First-principles data

TiSi [No. 62], Ti excess of 0.2 at.% by PBEsol + transition-state theory with r²SCAN vibrations (remark: the same calculation in r2SCAN missed its lab check on diffusion in compounds; leaves out a mechanism that could be faster; a lower path may exist) => Arrhenius activation energy at 300 °C of the net-transport (not tracer) diffusivity of Ti (along a) 2.93 eV, log10 of the net-transport (not tracer) diffusivity of Ti in cm²/s at 100 °C (along a) -43.9, log10 of the net-transport (not tracer) diffusivity of Ti in cm²/s at 300 °C (along a) -30.0, log10 of the net-transport (not tracer) diffusivity of Ti in cm²/s at 400 °C (along a) -26.2
perovskite SrHfO3 supercell of 8 formula units with 1 O replaced by N and another 1 by F, minimum-energy configuration among those sampled, fully optimized, P1 symmetry, a ≤ b ≤ c in pseudocubic notation, monodomain, clamped-cell response at 0 K by r²SCAN+rVV10 with PBEsol's Born charges and ε∞ (remark: this method missed its lab check) => mean static permittivity 26.7, static permittivity along a 26.5, static permittivity along b 26.2, static permittivity along c 27.4
bare bixbyite Y2O3(111), reaction YCl3(TMEDA)* + 3 H* (on O) → Y vacancy holding 3 H + YCl3(TMEDA)(g) (TMEDA = tetramethylethylenediamine) at a top Y atom (originally bonded to 5 O), 1.94 nm² cell by rev-vdW-DF2//r²SCAN+rVV10 (remark: not checked against measurements; a state may be metastable) => desorption energy of the etch product 4.02 eV
Cl substituting for Al at the Σ11 (113)[1-10] symmetric tilt grain boundary in L12 Al3Sc, one solute atom per 1.11 nm² by RPBE (remark: not checked against measurements) => Rice-Wang change in the work of separation per solute atom (negative if embrittling) (solute at its most stable site on either fracture surface) -2.39 eV
surface reaction CCCCC_ads → CCCC_ads + C_ads at the Co/Si-terminated (100) surface of CoSi by harmonic transition-state theory on rev-vdW-DF2 (remark: this method missed its lab check on barriers; the surface itself rearranges; the saddle has no imaginary mode on a rigid slab; the barrier may be too low, as DFT didn't follow the whole path) => log10 of the backward rate constant in s⁻¹ (300 °C, per site at unit coverages) 6.5
amorphous In-Ga-Zn oxide (In:Ga:Zn = 2:1:1), In atom (neighbours O at 2.08, 2.15, 2.21, 2.21, 2.23 and 2.37 Å; nearest metal In at 3.04 Å; 2.6 Å from the defect) at interstitial H (charge +1; as a hydroxyl; nearest metals Ga at 2.5 Å, In at 2.6 Å, In at 2.6 Å, Zn at 2.8 Å and In at 2.9 Å) by r2SCAN meta-GGA (remark: not checked against measurements; a learned potential made the glass; without the cell's charged background, about 0.2 eV higher per unit of positive charge; with the core hole its sign may differ) => initial-state In 1s binding-energy shift (relative to its element's mean in the defect-free film) -0.14 eV, initial-state In 1s binding-energy shift (relative to the same atom without the defect) -0.48 eV
electron-induced cleavage of a free BH2(OH2) molecule into neutral BH2, the H2O⁺ fragment ion and 2 outgoing electrons by PBE0-D3(BJ)//ωB97X-D3(BJ) (remark: not checked against measurements; the neutral has a lower form) => thermochemical threshold energy at 0 K 13.06 eV
amorphous indium gallium oxide (In:Ga = 3:1 in atomic ratio) with interstitial hydrogen, N = 180 atoms, sample 7, EF − E_CBM = 0, with respect to ½H2 by HSE06 hybrid DFT (remark: a learned potential made the glass; the activation energy is too high, to judge by measurements) => lowest formation energy plus long-range migration barrier (charge +1) -0.01 eV
InGaZnO4 [No. 10], F interstitial complexed with Mg replacing Zn, Ga and Zn ordered in rows, charge 0, spin 1/2, about C1 symmetry, nucleus: F with 1 Ga at 1.85 Å and 1 Mg at 1.88 Å, part of the defect, 2.26 Å from the atom with the most spin by PBEsol on HSE06 geometries (remark: a lower, rearranged state exists; in a test radical the isotropic part was over 25% off the all-electron value) => isotropic ¹⁹F hyperfine coupling a 29.0 MHz, axial ¹⁹F hyperfine coupling b (A∥ = a + 2b) 82.6 MHz
wurtzite GaN [No. 186], P replacing N complexed with As replacing N, charge +2, C1 symmetry, local vibrational mode: the 2nd highest of 2, in a phonon gap by r2SCAN meta-GGA => share of the mode's kinetic energy (on the defect's P) 0.77, share of the mode's kinetic energy (on a Ga 2.25 Å from the defect's P) 0.10, share of the mode's kinetic energy (on a Ga 2.26 Å from the defect's P) 0.10, angle of the motion from the c axis (for the defect's P) 31 degrees
decomposition of surface-bound SiI3OH to surface-bound SiI3 and OH on silicon-terminated Mo3Si(110) by optB88-vdW//rev-vdW-DF2 (remark: the same calculation in rev-vdW-DF2 missed its lab check; DFT didn't follow the whole path) => activation barrier from the adsorbed reactant 1.14 eV, energy of the transition state relative to the gas-phase reactant -1.21 eV
gaseous SCl, name: sulfur monochloride by B2GP-PLYP-D3(BJ)//ωB97X-D3(BJ) (remark: not checked against measurements) => vertical ionization energy 9.61 eV, vertical electron affinity 2.24 eV, anion vertical detachment energy 2.52 eV
clean tungsten (110) surface, reaction [C2H5O]* + HfCl4 → Cl* + [C2H5O]HfCl3 at a full inhibitor layer of ethanol (bound by EtOH → C2H5O* + ½ H2; 6.7 per nm²), 1.48 nm² slab cell, gas phase at 10 Pa by transition-state theory on r²SCAN+rVV10 (remark: not checked against measurements; a higher saddle may lie on the way; a lower path may exist; an unconfirmed saddle; with estimated vibrations) => log10 of the prefactor of the reaction from the adsorbed state in s⁻¹ (250 °C) 11.8, log10 of the rate constant of the reaction from the adsorbed state in s⁻¹ (250 °C) -5.8
hydroxylated (101) surface of α-cristobalite SiO2, 4.9 OH nm⁻², all single silanols, reaction O-SiMe3* + H → O-SiMe2(CH2)* + H2 (hydrogen abstraction by a radical; following O-H* + SiMe3(NMe2) → O-SiMe3* + HNMe2; the grafted Si is bonded to one O of the surface), A = 1.63 nm² per surface cell by ωB97M-V//r²SCAN+rVV10 (remark: not checked against measurements) => activation barrier (from the adsorbed state) 0.46 eV, transition-state energy (relative to the separated reactants) 0.50 eV, reverse barrier (from the adsorbed products) 0.57 eV, overall barrier (largest rise from any state to a later one, desorption included) 0.50 eV
H-saturated Si(100)-(2×1) dimer surface, one H per dimer atom, reaction Si-H* + HfI4 → Si-HfI3* + HI (ligand exchange on a hydrogen-ended surface), A = 1.18 nm² per surface cell by RPBE//r²SCAN+rVV10 (remark: not checked against measurements) => activation barrier (from the adsorbed state) 2.17 eV, transition-state energy (relative to the separated reactants) 2.54 eV, reverse barrier (from the adsorbed products) 0.26 eV, overall barrier (largest rise from any state to a later one, desorption included) 2.54 eV
wurtzite AlN, Al antisite on the N site, charge +1, spin 3/2, about C3v symmetry, nucleus: Al with 4 N at 1.87 to 1.90 Å, 4.91 Å from the atom with the most spin, mean of 6 alike by HSE06 hybrid DFT => net spin on the atom (in its Voronoi cell) 0.007 electrons, net s spin on the atom (in its PAW sphere) 0.002 electrons, net p spin on the atom (in its PAW sphere) 0.003 electrons, net d spin on the atom (in its PAW sphere) 0.001 electrons
aqueous conversion of [MoOF3(OH)(H2O)]⁻ (distorted octahedral, doublet) to [MoOF3(OH)]⁻ (trigonal bipyramidal, doublet), water in the balanced reaction taken as liquid by ωB97M-V/SMD//B3LYP-D4 with no outer waters (remark: not checked against measurements) => standard Gibbs energy change at 25 °C -3.3 kJ/mol
trisilylamine adsorbed on bare Mo(110), coverage 0.89 per nm², reacted: split into Si3NH7 (on Mo) and 2 × H (on Mo), 2 Si-H bonds opened by r²SCAN+rVV10 (remark: this method missed its lab check; other products may be lower) => reactive adsorption energy from the gas (negative if exothermic) -6.70 eV
amorphous Al2O3 with 7.2 OH/nm², reaction C5H15N2OSi* + H* → C5H16N2OSi at a full inhibitor layer of tris(dimethylamino)(methyl)silane (bound by SiMe(NMe2)3 + H* → SiC5H15N2* + C2H7N; 1.8 per nm²), A = 1.11 nm² per cell by optB88-vdW//r²SCAN+rVV10 (remark: r2SCAN+rVV10 missed its lab check on layers' densities and losses; one patch of a glass that a learned potential made; the slab has a lower form) => activation barrier 0.74 eV, reaction energy (to the adsorbed products) 0.63 eV, reaction energy (to the separated products) 2.04 eV, desorption energy of the gaseous product 1.41 eV
an O vacancy in amorphous In-Ga-Zn oxide (In:Ga:Zn = 4:1:1), 174-atom sample no. 7 by DD-PBE0 (remark: a learned potential made the glass; not checked against measurements; corrected for the glass's own relaxation) => transition level below conduction band (+2/0, between each charge's most stable site) -0.09 eV
organosilicate glass (SiCOH) with two methyl groups to three Si (modelled as Si27C18O45H54), one H2O molecule, at one cell's bottleneck, centred 2.37 Å from the nearest atom of the undisturbed glass, closest contact H to H 2.08 Å, at the transition state by r²SCAN+rVV10 (remark: the glass is a bond-switching model; a lower path may be missing) => Bader charge of the molecule -0.01 e, longest bond length in the molecule 0.966 Å, largest displacement of an atom of the glass 0.30 Å, strain energy of the glass 0.03 eV
one V atom on suspended single-layer 1H-WS2 containing one W vacancy by HSE06+rVV10 on r²SCAN+rVV10 geometries (remark: not checked against measurements; a trap on the path costs more to leave; leaving the opening costs more) => barrier to pass through the sheet from where it lands 0.00 eV
CH2OH* → CHOH* + H* on Ni(111) by rev-vdW-DF2 => C-H distance in the transition state (breaking bond) 1.55 Å, magnitude of the transition state's imaginary frequency (rigid slab) 806 cm-1, net Bader charge on the adsorbate in the transition state -0.18 e, zero-point correction to the forward barrier -0.12 eV
gas-phase dissociation HfH(NMe2)2⁻ → Hf(NMe2)2⁻ + H by ωB97M-V//ωB97X-D3(BJ) (remark: not checked against measurements) => dissociation energy at 0 K 3.08 eV
alpha-Ta5Si3 [I4/mcm], r2SCAN structure by r2SCAN meta-GGA => mean Fermi velocity 5.63 ×10⁵ m/s
gas-phase oxidative addition of HI to RhCl(PF3)2 to form RhHClI(PF3)2 by PBE0-D3(BJ) on a saddle from the learned potential OrbMol-v2 (remark: not checked against measurements; DFT didn't confirm this saddle) => transition-state electronic energy relative to the separated reactants (singlet path, step 2 of 2) -80.6 kJ/mol
reaction [Ba(H2O)9]²⁺ ⇌ [Ba(OH)(H2O)7]⁺ + H2O + H⁺ in aqueous solution by ωB97M-V/SMD//B3LYP-D4 with 12 explicit outer waters (remark: this method missed its lab check; the method's mean absolute error on like measurements is 1.6 log units) => pKa at 25 °C 14.7, standard Gibbs energy of reaction at 25 °C 84.1 kJ/mol
polar orthorhombic (Pca21) Hf0.5Zr0.5O2 with Y on 3.12% of the cation sites, Sc on 3.12% of the cation sites and compensating vacancies on 1.56% of the O sites, stress-free, one quasi-random Hf15Zr15YScO63 cell by r²SCAN+rVV10 => density 7.986 g/cm³, effective polar phonon frequency 307 cm-1
adsorbed OCHNCHC(O)O on Cu(111) by rev-vdW-DF2 => shortest bond from adsorbate O to surface Cu 1.97 Å, shortest bond from adsorbate N to surface Cu 2.05 Å, shortest bond from adsorbate C to surface Cu 2.09 Å, longest O-C bond length within the adsorbate 1.29 Å, longest C-H bond length within the adsorbate 1.11 Å, longest C-N bond length within the adsorbate 1.44 Å
YBi2Cu2O4Se2 [I4/mmm], r2SCAN structure by PBEsol + Boltzmann transport with a constant mean free path (remark: not checked against measurements) => transverse orbital magnetoresistance Δρ/ρ (averaged over three axes, with field times mean free path at 100 T nm) 2.0 %, transverse orbital magnetoresistance Δρ/ρ (averaged over three axes, with field times mean free path at 1000 T nm) 54 %, longitudinal orbital magnetoresistance Δρ/ρ (averaged over three axes, with field times mean free path at 100 T nm) 0.60 %, longitudinal orbital magnetoresistance Δρ/ρ (averaged over three axes, with field times mean free path at 1000 T nm) 8.4 %
clean (100) surface of TiN, bis(tert-butylimido)bis(dimethylamido)molybdenum adsorbed, A = 1.78 nm² per cell by r²SCAN+rVV10 => shortest distance from the molecule's N to the surface's Ti 1.93 Å, shortest distance from the molecule's Mo to the surface's N 2.06 Å, elongation of the molecule's most stretched Mo-N bond on adsorption 16 %, net Bader charge of the adsorbed molecule -1.49 e
CaF2 (111) surface, ligand transfer F* + AlCl(CH3)2 → Cl* + AlF(CH3)2, which hands Cl to a top Ca atom (originally bonded to 7 F), surface area of 1.52 nm² per cell by transition-state theory on RPBE//r²SCAN+rVV10 (remark: r2SCAN+rVV10 missed its lab check on barriers; a higher saddle may lie on the way; a lower path may exist; the products lie above the transition state) => log10 of the rate of crossing the barrier in s⁻¹ (from the gas at 1 Torr, per free site, 350 °C) -2.8, log10 of the rate constant of crossing the barrier in s⁻¹ (from the adsorbed state, 150 °C) 3.1, log10 of the rate constant of crossing the barrier in s⁻¹ (from the adsorbed state, 250 °C) 4.9, log10 of the rate constant of crossing the barrier in s⁻¹ (from the adsorbed state, 350 °C) 6.1